Relaxed structures from a DFT study of S on O's site next to S on O's site in ZnO (P63mc)

They can include metastable forms and reference structures, such as a clean host or a free molecule. Learned potentials proposed many of the starting structures, and made any amorphous part.

A periodic cell (O68S2Zn70, charge +2), relaxed in HSE06:
140
Lattice="0 11.2562 -5.221 8.1234 -8.4421 -5.221 -8.1234 -8.4421 -5.221" pbc="T T T"
O 0 -9.658 -13.725
S -1.063 -6.503 -13.745
S 1.057 -6.501 -13.749
O -0.001 -3.53 -13.691
Zn -3.269 -1.833 -13.052
Zn 3.269 -1.833 -13.053
Zn 0 -1.69 -13.019
Zn -1.586 -4.361 -12.925
Zn 1.585 -4.362 -12.926
Zn 0.001 -8.251 -12.524
O 0 -13.105 -11.092
O -1.602 -10.314 -11.079
O 1.602 -10.314 -11.079
O -3.218 -7.509 -11.054
O 3.22 -7.509 -11.053
O -3.244 -1.872 -11.067
O 3.243 -1.872 -11.068
O -4.872 0.924 -11.105
O 4.87 0.923 -11.105
O -1.609 -4.646 -11
O 1.608 -4.647 -11
O 0 -1.838 -11.042
O -1.645 0.946 -10.998
O 1.644 0.945 -10.999
O 0.001 -7.606 -10.788
Zn -6.538 1.864 -10.843
Zn 6.536 1.864 -10.841
Zn 0 -14.975 -10.462
Zn 4.885 -0.95 -10.477
Zn -4.886 -0.95 -10.477
Zn -1.629 -12.209 -10.439
Zn 1.629 -12.21 -10.439
Zn -1.629 -6.528 -10.397
Zn 1.631 -6.528 -10.397
Zn -3.274 -3.733 -10.412
Zn 0 -3.687 -10.352
Zn 3.274 -3.733 -10.413
Zn -1.638 -0.933 -10.407
Zn 1.637 -0.933 -10.407
Zn -3.279 1.886 -10.444
Zn 0 1.893 -10.445
Zn 3.279 1.886 -10.443
Zn 0 -9.552 -10.207
O -1.657 -12.137 -8.458
O 1.656 -12.137 -8.458
O -4.846 -6.586 -8.476
O 4.846 -6.586 -8.476
O -6.472 -3.853 -8.491
O 6.472 -3.852 -8.491
O -4.878 -0.995 -8.474
O 4.877 -0.996 -8.474
O -3.305 1.871 -8.452
O 0 1.885 -8.458
O 3.304 1.87 -8.451
O -4.887 4.723 -8.459
O -1.647 4.666 -8.46
O 1.647 4.666 -8.46
O 4.887 4.723 -8.459
O -3.239 -9.368 -8.445
O 3.238 -9.369 -8.445
O -1.626 -6.562 -8.429
O 1.627 -6.562 -8.429
O -3.25 -3.769 -8.443
O 3.25 -3.77 -8.443
O 0 -3.727 -8.396
O -1.636 -0.931 -8.426
O 1.636 -0.931 -8.426
O 0 -9.412 -8.297
Zn -4.857 -10.329 -7.89
Zn 4.857 -10.329 -7.89
Zn -1.61 0.958 -7.851
Zn 1.609 0.958 -7.851
Zn 0 3.768 -7.856
Zn -1.624 6.544 -7.852
Zn 1.624 6.544 -7.852
Zn -3.242 -7.502 -7.808
Zn 0 -7.489 -7.811
Zn 3.243 -7.502 -7.808
Zn -4.851 -4.737 -7.82
Zn -1.623 -4.694 -7.817
Zn 1.622 -4.694 -7.817
Zn 4.851 -4.737 -7.82
Zn -6.433 -2.037 -7.843
Zn 6.432 -2.037 -7.843
Zn -3.221 -1.925 -7.818
Zn 3.22 -1.926 -7.818
Zn 0 -1.848 -7.794
Zn -3.273 3.764 -7.833
Zn 3.273 3.764 -7.833
Zn -1.666 -10.305 -7.742
Zn 1.665 -10.305 -7.742
Zn -4.637 0.731 -7.711
Zn 4.638 0.731 -7.712
O -0.001 9.277 -6.068
O -6.517 -7.469 -5.925
O 6.518 -7.469 -5.925
O -1.648 0.946 -5.871
O 1.648 0.946 -5.871
O -3.273 3.746 -5.86
O 0 3.75 -5.877
O 3.273 3.746 -5.86
O -1.635 6.541 -5.863
O 1.635 6.541 -5.863
O -3.27 -7.505 -5.828
O 0 -7.492 -5.828
O 3.27 -7.505 -5.828
O -4.879 -4.692 -5.843
O -1.641 -4.697 -5.847
O 1.641 -4.697 -5.847
O 4.879 -4.693 -5.843
O -3.278 -1.869 -5.842
O 0 -1.867 -5.813
O 3.279 -1.868 -5.842
Zn 0 -3.78 -5.272
Zn 0 1.876 -5.28
Zn -1.627 4.662 -5.254
Zn 1.627 4.662 -5.254
Zn 0 7.468 -5.276
Zn -4.896 -6.569 -5.231
Zn -1.634 -6.568 -5.22
Zn 1.634 -6.568 -5.22
Zn 4.897 -6.569 -5.231
Zn -3.252 -3.759 -5.231
Zn 3.252 -3.759 -5.231
Zn -4.903 -0.96 -5.186
Zn 4.903 -0.96 -5.186
Zn -1.645 -0.926 -5.25
Zn 1.645 -0.926 -5.249
Zn -3.253 1.891 -5.217
Zn 3.254 1.891 -5.218
O 0 -3.826 -3.298
O -1.642 -0.932 -3.256
O 1.641 -0.932 -3.256
O 0 1.869 -3.304
O -3.236 -3.754 -3.25
O 3.236 -3.754 -3.25
Zn -0.001 -1.938 -2.825
Zn -1.622 0.968 -2.695
Zn 1.622 0.968 -2.695
Zn 0 3.72 -2.634

A periodic cell (O68S2Zn70), relaxed in HSE06:
140
Lattice="0 11.2562 -5.221 8.1234 -8.4421 -5.221 -8.1234 -8.4421 -5.221" pbc="T T T"
O 0.009 -9.398 -13.671
O -0.057 -3.709 -13.591
Zn 1.615 -4.658 -13.07
Zn -0.051 -7.544 -12.987
Zn -1.659 -4.705 -13.023
Zn -3.273 -1.877 -13.047
Zn -0.026 -1.824 -13.011
Zn 3.254 -1.839 -13.014
O -1.626 -10.287 -11.092
O -3.234 -7.483 -11.122
O 3.251 -7.517 -11.074
O -1.611 -4.735 -11.052
O 1.623 -4.683 -11.075
O -3.203 -1.988 -11.068
S -4.833 0.853 -11.09
O 1.648 0.928 -11.073
O 4.852 0.937 -11.071
O -1.554 0.951 -11.06
O -0.068 -13.034 -11.049
O 1.619 -10.336 -11.029
O -0.007 -7.531 -11.024
O -0.009 -1.861 -11.037
O 3.246 -1.87 -11.038
Zn 1.629 -6.566 -10.479
Zn -0.004 -3.753 -10.468
Zn -1.656 -0.928 -10.452
Zn 4.88 -0.934 -10.453
Zn 0.057 1.887 -10.451
Zn 3.248 1.889 -10.459
Zn 6.453 1.896 -10.45
Zn 1.622 -12.22 -10.424
Zn -1.69 -12.126 -10.423
Zn 0.001 -9.402 -10.413
Zn -1.621 -6.592 -10.413
Zn -3.226 -3.835 -10.414
Zn 3.241 -3.755 -10.45
Zn 1.62 -0.935 -10.436
Zn -0.258 -14.844 -10.325
Zn -4.863 -1.251 -10.328
Zn -6.714 1.746 -10.252
Zn -3.054 2.009 -10.345
O 3.25 -9.383 -8.457
O -3.229 -9.343 -8.544
O -4.837 -6.556 -8.537
O 1.624 -6.569 -8.486
O 4.869 -6.575 -8.465
O -0.008 -3.758 -8.483
O 3.246 -3.757 -8.463
O 6.501 -3.755 -8.456
O -1.645 -0.939 -8.47
O 4.882 -0.935 -8.469
O 0.002 1.883 -8.465
O 3.25 1.89 -8.475
O 6.506 1.879 -8.467
O -1.612 4.709 -8.452
O 1.625 4.696 -8.474
O 4.865 4.689 -8.464
O -1.658 -12.168 -8.438
O 1.619 -12.201 -8.438
O -0.003 -9.388 -8.437
O -1.62 -6.569 -8.439
O -6.503 -3.79 -8.432
O -3.247 -3.773 -8.436
O -4.877 -1.011 -8.374
O 1.621 -0.933 -8.45
O -3.218 1.904 -8.387
O -4.833 4.718 -8.373
O -6.538 1.854 -8.313
Zn 3.241 -7.503 -7.854
Zn 1.612 -4.698 -7.873
Zn 4.876 -4.7 -7.863
Zn -0.019 -1.887 -7.884
Zn 3.258 -1.88 -7.876
Zn 4.874 0.945 -7.876
Zn 1.63 0.952 -7.865
Zn -1.653 -10.288 -7.818
Zn 1.629 -10.318 -7.837
Zn 4.882 -10.3 -7.832
Zn -3.256 -7.503 -7.824
Zn 0.011 -7.506 -7.844
Zn -4.87 -4.717 -7.807
Zn -1.613 -4.697 -7.823
Zn -6.523 -1.919 -7.781
Zn -3.224 -1.907 -7.787
Zn 6.498 -1.887 -7.847
Zn -4.855 0.91 -7.848
Zn -1.605 0.92 -7.829
Zn -3.215 3.773 -7.766
Zn 0.009 3.762 -7.85
Zn 3.24 3.764 -7.842
Zn -1.607 6.582 -7.822
Zn 1.639 6.567 -7.824
O 0.035 -7.501 -5.857
O 3.222 -7.502 -5.869
S -6.543 -7.43 -5.858
O 1.605 -4.688 -5.891
O 4.874 -4.687 -5.878
O -0.03 -1.881 -5.904
O 3.262 -1.876 -5.886
O -1.637 0.921 -5.858
O 1.623 0.96 -5.879
O -0.022 3.744 -5.875
O 3.247 3.753 -5.863
O 6.405 -7.486 -5.845
O -3.129 -7.428 -5.842
O -4.825 -4.623 -5.825
O -1.599 -4.649 -5.84
O -3.233 -1.852 -5.816
O -3.249 3.743 -5.801
O -1.641 6.541 -5.844
O 1.59 6.462 -5.84
O -0.115 9.302 -5.847
Zn 1.601 -0.945 -5.378
Zn 3.237 -3.77 -5.309
Zn 4.882 -0.902 -5.296
Zn -0.032 1.878 -5.286
Zn 3.273 1.878 -5.289
Zn -1.523 -6.503 -5.211
Zn 1.632 -6.543 -5.232
Zn 4.802 -6.544 -5.222
Zn -3.208 -3.707 -5.194
Zn 0.024 -3.723 -5.217
Zn -4.879 -0.941 -5.223
Zn -1.608 -0.931 -5.201
Zn -3.257 1.856 -5.226
Zn 1.6 4.605 -5.194
Zn -1.624 4.678 -5.21
Zn -0.007 7.44 -5.214
Zn -4.66 -6.45 -5.112
O 1.583 -0.961 -3.41
O 3.245 -3.805 -3.338
O -0.045 1.9 -3.319
O -3.237 -3.74 -3.212
O 0.019 -3.746 -3.233
O -1.61 -0.929 -3.221
Zn 3.238 -1.881 -2.908
Zn 1.617 0.929 -2.896
Zn 0.022 -1.866 -2.605
Zn -1.622 0.951 -2.608
Zn -0.015 3.73 -2.584

A periodic cell (O68S2Zn70, charge +2), relaxed in DD-r2SCAN (23.1% exact exchange):
140
Lattice="0 11.1744 -5.1763 8.0644 -8.3808 -5.1763 -8.0644 -8.3808 -5.1763" pbc="T T T"
O 0 -9.597 -13.615
S -1.06 -6.47 -13.623
S 1.056 -6.468 -13.627
O -0.001 -3.504 -13.577
Zn -3.244 -1.82 -12.946
Zn 3.243 -1.82 -12.946
Zn -0.001 -1.674 -12.912
Zn -1.573 -4.331 -12.816
Zn 1.572 -4.331 -12.816
Zn 0.001 -8.214 -12.403
O 0 -13.006 -11.002
O -1.585 -10.234 -10.993
O 1.584 -10.234 -10.993
O -3.189 -7.452 -10.961
O 3.19 -7.453 -10.961
O -3.218 -1.858 -10.977
O 3.217 -1.859 -10.977
O -0.001 -1.823 -10.951
O -4.835 0.917 -11.013
O 4.833 0.916 -11.013
O -1.595 -4.611 -10.903
O 1.594 -4.612 -10.904
O -1.634 0.939 -10.898
O 1.633 0.938 -10.898
Zn -6.491 1.851 -10.763
Zn 6.489 1.85 -10.761
O 0.001 -7.555 -10.683
Zn 0 -14.863 -10.376
Zn -1.617 -12.116 -10.357
Zn 1.616 -12.116 -10.357
Zn -4.849 -0.944 -10.393
Zn 4.848 -0.944 -10.393
Zn -3.258 1.874 -10.355
Zn -0.001 1.881 -10.358
Zn 3.257 1.874 -10.355
Zn -1.614 -6.479 -10.306
Zn 1.615 -6.479 -10.306
Zn -3.251 -3.705 -10.326
Zn 0 -3.656 -10.263
Zn 3.249 -3.705 -10.326
Zn -1.626 -0.927 -10.317
Zn 1.625 -0.927 -10.317
Zn 0 -9.489 -10.107
O -1.645 -12.046 -8.39
O 1.644 -12.046 -8.39
O -3.212 -9.299 -8.375
O 3.211 -9.3 -8.374
O -4.808 -6.54 -8.407
O -1.614 -6.512 -8.353
O 1.614 -6.512 -8.353
O 4.808 -6.54 -8.406
O -6.424 -3.832 -8.424
O 6.423 -3.832 -8.424
O -3.227 -3.74 -8.372
O 3.226 -3.74 -8.372
O -4.844 -0.99 -8.406
O 4.842 -0.99 -8.406
O -1.626 -0.922 -8.352
O 1.625 -0.922 -8.352
O -3.288 1.858 -8.38
O 0 1.872 -8.386
O 3.287 1.858 -8.379
O -1.637 4.632 -8.39
O 1.636 4.632 -8.39
O -4.854 4.689 -8.39
O 4.853 4.689 -8.39
O 0 -3.693 -8.32
O -0.001 -9.345 -8.212
Zn -4.819 -10.253 -7.827
Zn 4.818 -10.253 -7.827
Zn -4.813 -4.706 -7.758
Zn -1.611 -4.656 -7.753
Zn 1.61 -4.656 -7.753
Zn 4.812 -4.705 -7.758
Zn -6.384 -2.029 -7.787
Zn 6.383 -2.028 -7.787
Zn -3.2 -1.908 -7.754
Zn 3.199 -1.908 -7.754
Zn -1.603 0.956 -7.79
Zn 1.603 0.956 -7.79
Zn -3.251 3.738 -7.772
Zn 0 3.743 -7.796
Zn 3.251 3.738 -7.772
Zn -1.613 6.496 -7.788
Zn 1.612 6.496 -7.788
Zn -1.657 -10.231 -7.67
Zn 1.656 -10.231 -7.671
Zn -3.217 -7.447 -7.742
Zn 0 -7.434 -7.744
Zn 3.217 -7.448 -7.742
Zn -0.001 -1.828 -7.725
Zn -4.621 0.73 -7.654
Zn 4.621 0.73 -7.655
O -0.002 9.206 -6.025
O -6.472 -7.412 -5.878
O 6.472 -7.413 -5.877
O -3.248 -7.449 -5.778
O 0 -7.435 -5.777
O 3.247 -7.449 -5.778
O -4.845 -4.656 -5.795
O -1.631 -4.66 -5.798
O 1.63 -4.66 -5.798
O 4.844 -4.656 -5.795
O -3.259 -1.852 -5.792
O 0 -1.85 -5.757
O 3.259 -1.852 -5.792
O -1.639 0.941 -5.824
O 1.639 0.941 -5.824
O -3.253 3.718 -5.814
O 0 3.722 -5.832
O 3.252 3.718 -5.814
O -1.625 6.492 -5.816
O 1.624 6.492 -5.816
Zn -4.864 -6.52 -5.191
Zn -1.623 -6.518 -5.18
Zn 1.623 -6.518 -5.18
Zn 4.863 -6.519 -5.191
Zn 0 -3.752 -5.234
Zn -3.23 -3.728 -5.19
Zn 3.229 -3.728 -5.189
Zn -1.637 -0.916 -5.207
Zn 1.637 -0.916 -5.206
Zn -3.234 1.876 -5.179
Zn 0 1.861 -5.244
Zn 3.235 1.876 -5.18
Zn -1.617 4.625 -5.216
Zn 1.616 4.625 -5.216
Zn -0.001 7.414 -5.235
Zn -4.873 -0.95 -5.146
Zn 4.872 -0.949 -5.146
O -0.001 -3.801 -3.273
O -0.001 1.854 -3.282
O -3.214 -3.727 -3.224
O 3.212 -3.726 -3.224
O -1.633 -0.925 -3.227
O 1.631 -0.925 -3.226
Zn -0.001 -1.925 -2.814
Zn -1.611 0.964 -2.678
Zn 1.611 0.964 -2.679
Zn 0 3.691 -2.619

A periodic cell (O68S2Zn70), relaxed in DD-r2SCAN (23.1% exact exchange):
140
Lattice="0 11.1744 -5.1763 8.0644 -8.3808 -5.1763 -8.0644 -8.3808 -5.1763" pbc="T T T"
O 0.011 -9.329 -13.55
O -0.058 -3.68 -13.463
Zn 1.602 -4.623 -12.953
Zn -0.052 -7.491 -12.87
Zn -1.649 -4.672 -12.906
Zn -3.252 -1.865 -12.931
Zn -0.028 -1.808 -12.893
Zn 3.23 -1.825 -12.895
O -1.614 -10.21 -10.993
O 3.226 -7.464 -10.973
O -3.21 -7.426 -11.026
O -1.599 -4.704 -10.951
O 1.61 -4.648 -10.973
O -3.179 -1.98 -10.968
S -4.797 0.84 -10.994
O -1.543 0.945 -10.958
O 1.637 0.92 -10.972
O 4.817 0.93 -10.97
O -0.072 -12.935 -10.945
O 1.607 -10.263 -10.926
O -0.008 -7.479 -10.921
O 3.222 -1.857 -10.933
O -0.01 -1.846 -10.933
Zn 1.616 -6.518 -10.388
Zn -0.006 -3.725 -10.377
Zn 3.217 -3.728 -10.355
Zn -1.648 -0.92 -10.361
Zn 4.845 -0.927 -10.36
Zn 0.058 1.874 -10.358
Zn 3.224 1.877 -10.367
Zn 6.407 1.884 -10.36
Zn 1.609 -12.134 -10.329
Zn -1.683 -12.033 -10.328
Zn 0.001 -9.336 -10.317
Zn -1.609 -6.547 -10.317
Zn -3.202 -3.812 -10.318
Zn 1.607 -0.928 -10.34
Zn -3.03 1.997 -10.25
Zn -0.265 -14.731 -10.227
Zn -4.828 -1.253 -10.231
Zn -6.666 1.732 -10.156
O -3.206 -9.273 -8.47
O -4.801 -6.507 -8.462
O -1.649 -12.078 -8.358
O 1.606 -12.114 -8.358
O -0.004 -9.322 -8.356
O 3.226 -9.316 -8.378
O -1.61 -6.522 -8.359
O 1.611 -6.523 -8.41
O 4.833 -6.529 -8.387
O -6.457 -3.764 -8.352
O -3.225 -3.746 -8.356
O -0.011 -3.732 -8.407
O 3.222 -3.731 -8.383
O 6.455 -3.728 -8.377
O -1.637 -0.933 -8.394
O 1.608 -0.926 -8.367
O 4.847 -0.927 -8.391
O 0 1.87 -8.388
O 3.226 1.879 -8.397
O 6.462 1.865 -8.391
O -1.603 4.675 -8.375
O 1.612 4.663 -8.398
O 4.83 4.654 -8.387
O -4.843 -1.006 -8.292
O -3.197 1.891 -8.307
O -4.798 4.685 -8.291
O -6.491 1.841 -8.231
Zn 1.617 -10.245 -7.766
Zn 4.847 -10.224 -7.76
Zn 0.01 -7.452 -7.774
Zn -3.235 -7.449 -7.752
Zn 3.216 -7.449 -7.785
Zn -1.603 -4.663 -7.751
Zn 1.598 -4.665 -7.806
Zn 4.841 -4.668 -7.794
Zn -0.023 -1.874 -7.817
Zn 3.235 -1.867 -7.807
Zn 6.452 -1.872 -7.777
Zn -4.82 0.902 -7.775
Zn -1.595 0.912 -7.759
Zn 1.618 0.947 -7.795
Zn 4.84 0.941 -7.81
Zn 0.007 3.736 -7.781
Zn 3.216 3.739 -7.772
Zn -1.595 6.535 -7.751
Zn 1.628 6.519 -7.753
Zn -1.645 -10.211 -7.746
Zn -4.835 -4.685 -7.733
Zn -6.478 -1.907 -7.707
Zn -3.2 -1.895 -7.713
Zn -3.192 3.746 -7.692
O -0.033 -1.867 -5.852
S -6.499 -7.373 -5.804
O -3.105 -7.372 -5.786
O 0.034 -7.447 -5.802
O 3.195 -7.447 -5.816
O 6.356 -7.43 -5.789
O 1.59 -4.653 -5.839
O 4.84 -4.653 -5.825
O -4.789 -4.588 -5.767
O -1.588 -4.613 -5.783
O 3.239 -1.862 -5.831
O -3.209 -1.837 -5.757
O -1.627 0.913 -5.804
O 1.61 0.955 -5.824
O -0.024 3.717 -5.823
O 3.222 3.728 -5.808
O 1.578 6.41 -5.784
O -1.63 6.492 -5.788
O -0.116 9.232 -5.791
O -3.226 3.715 -5.742
Zn 3.212 -3.744 -5.268
Zn 1.587 -0.938 -5.337
Zn 4.846 -0.893 -5.253
Zn -1.51 -6.453 -5.163
Zn 1.618 -6.494 -5.185
Zn 4.763 -6.495 -5.174
Zn 0.024 -3.694 -5.168
Zn -4.845 -0.935 -5.174
Zn -3.234 1.84 -5.178
Zn -0.034 1.865 -5.241
Zn 3.25 1.865 -5.244
Zn -1.612 4.644 -5.16
Zn -0.006 7.384 -5.166
Zn -4.624 -6.402 -5.059
Zn -3.184 -3.679 -5.142
Zn -1.596 -0.924 -5.15
Zn 1.586 4.567 -5.143
O 1.569 -0.954 -3.384
O 3.22 -3.782 -3.311
O -0.047 1.889 -3.289
O -3.214 -3.713 -3.176
O 0.019 -3.718 -3.199
O -1.597 -0.922 -3.185
Zn 3.213 -1.869 -2.891
Zn 1.604 0.923 -2.877
Zn 0.025 -1.852 -2.577
Zn -1.609 0.945 -2.581
Zn -0.017 3.702 -2.555

A periodic cell (O68S2Zn70), relaxed in r2SCAN:
140
Lattice="0 11.2083 -5.2113 8.0889 -8.4062 -5.2113 -8.0889 -8.4062 -5.2113" pbc="T T T"
O 0.01 -9.358 -13.644
O -0.058 -3.691 -13.559
Zn -0.052 -7.513 -12.957
Zn -1.654 -4.686 -12.991
Zn 1.606 -4.636 -13.04
Zn -3.263 -1.87 -13.014
Zn -0.028 -1.812 -12.979
Zn 3.24 -1.83 -12.982
O -1.619 -10.241 -11.07
O 3.236 -7.486 -11.052
O -3.22 -7.449 -11.102
O 1.615 -4.663 -11.052
S -4.813 0.842 -11.067
O 1.642 0.923 -11.052
O -0.072 -12.972 -11.023
O 1.612 -10.294 -11.005
O -0.006 -7.501 -11
O -1.603 -4.719 -11.028
O -3.187 -1.987 -11.045
O -0.01 -1.853 -11.013
O 3.232 -1.863 -11.014
O -1.547 0.947 -11.036
O 4.832 0.933 -11.048
Zn 1.621 -6.537 -10.455
Zn 1.614 -12.171 -10.398
Zn -1.69 -12.069 -10.393
Zn 0.001 -9.364 -10.386
Zn -1.614 -6.568 -10.384
Zn -3.212 -3.826 -10.384
Zn -0.006 -3.736 -10.444
Zn 3.226 -3.74 -10.424
Zn -1.652 -0.923 -10.429
Zn 1.612 -0.932 -10.409
Zn 4.86 -0.929 -10.429
Zn 0.059 1.88 -10.425
Zn 3.234 1.883 -10.434
Zn 6.426 1.891 -10.426
Zn -0.264 -14.777 -10.296
Zn -4.841 -1.254 -10.299
Zn -3.044 2 -10.32
Zn -6.683 1.739 -10.227
O -3.216 -9.302 -8.527
O -4.816 -6.528 -8.519
O 1.616 -6.542 -8.47
O -0.01 -3.743 -8.467
O -1.641 -0.935 -8.455
O 4.862 -0.93 -8.453
O 3.236 1.884 -8.458
O 6.481 1.872 -8.451
O 1.617 4.677 -8.457
O 1.611 -12.15 -8.42
O -1.655 -12.114 -8.417
O -0.004 -9.349 -8.417
O 3.236 -9.343 -8.439
O -1.614 -6.543 -8.419
O 4.848 -6.548 -8.447
O -6.476 -3.777 -8.41
O -3.235 -3.758 -8.415
O 3.231 -3.742 -8.445
O 6.474 -3.739 -8.437
O -4.857 -1.008 -8.352
O 1.613 -0.929 -8.431
O -3.207 1.896 -8.368
O 0 1.876 -8.448
O -4.814 4.698 -8.353
O -1.607 4.69 -8.434
O 4.844 4.669 -8.445
O -6.509 1.847 -8.293
Zn 1.603 -4.678 -7.855
Zn -0.022 -1.879 -7.866
Zn 3.244 -1.872 -7.858
Zn 4.854 0.943 -7.859
Zn 1.622 -10.275 -7.817
Zn 4.862 -10.254 -7.811
Zn -1.649 -10.241 -7.795
Zn -3.245 -7.471 -7.801
Zn 0.011 -7.474 -7.823
Zn 3.226 -7.471 -7.834
Zn -4.85 -4.7 -7.783
Zn -1.606 -4.678 -7.8
Zn 4.855 -4.681 -7.843
Zn -6.498 -1.913 -7.758
Zn -3.209 -1.901 -7.763
Zn 6.471 -1.878 -7.827
Zn -4.834 0.904 -7.827
Zn -1.599 0.915 -7.81
Zn 1.623 0.949 -7.846
Zn 0.008 3.747 -7.83
Zn 3.225 3.749 -7.82
Zn 1.634 6.539 -7.8
Zn -1.599 6.555 -7.801
Zn -3.201 3.758 -7.744
O 3.205 -7.47 -5.858
O 1.595 -4.667 -5.88
O 4.853 -4.666 -5.866
O -0.033 -1.873 -5.893
O 3.248 -1.868 -5.876
O 1.615 0.957 -5.868
O -0.024 3.727 -5.864
O 0.035 -7.47 -5.845
O 6.374 -7.453 -5.831
S -6.521 -7.396 -5.843
O -3.115 -7.396 -5.828
O -4.804 -4.603 -5.81
O -1.592 -4.627 -5.826
O -3.219 -1.842 -5.8
O -1.632 0.915 -5.846
O -3.236 3.726 -5.786
O 3.232 3.738 -5.849
O 1.583 6.429 -5.825
O -1.635 6.512 -5.831
O -0.116 9.26 -5.834
Zn 1.593 -0.941 -5.368
Zn 3.221 -3.753 -5.297
Zn 4.859 -0.896 -5.283
Zn -0.033 1.869 -5.272
Zn 3.258 1.869 -5.274
Zn -1.513 -6.473 -5.193
Zn 1.623 -6.513 -5.215
Zn 4.776 -6.513 -5.204
Zn -3.193 -3.691 -5.175
Zn 0.025 -3.705 -5.197
Zn -4.86 -0.937 -5.207
Zn -1.6 -0.927 -5.181
Zn -3.244 1.846 -5.21
Zn 1.591 4.58 -5.172
Zn -1.618 4.657 -5.192
Zn -0.005 7.405 -5.198
Zn -4.643 -6.425 -5.095
O 1.575 -0.957 -3.404
O 3.23 -3.791 -3.332
O -0.046 1.893 -3.312
O -3.223 -3.724 -3.201
O 0.02 -3.729 -3.223
O -1.601 -0.924 -3.209
Zn 3.223 -1.874 -2.893
Zn 1.61 0.925 -2.881
Zn 0.025 -1.857 -2.591
Zn -1.614 0.949 -2.595
Zn -0.018 3.712 -2.569
